DFT results

When amorphous Ti60Al15O25 (melt-quenched) is calculated with PBEsol (remark: a learned potential made the glass), the typical Al–Al nearest-neighbor distance is 2.70 Å, the Al-to-closest-O separation (typ.) is 3.21 Å, the Al-to-closest-Ti separation (typ.) is 2.64 Å, the typical O–O nearest-neighbor distance is 2.59 Å, the O-to-closest-Ti separation (typ.) is 1.99 Å and the typical Ti–Ti nearest-neighbor distance is 2.70 Å. We ran PBEsol on amorphous solid Sc₂Al (amorphized by a melt-quench cycle) (remark: a learned potential made the glass) and found that its typical Al–Al nearest-neighbor distance is 2.73 Å, its Al-to-closest-Sc separation (typ.) is 2.81 Å and its typical Sc–Sc nearest-neighbor distance is 3.03 Å.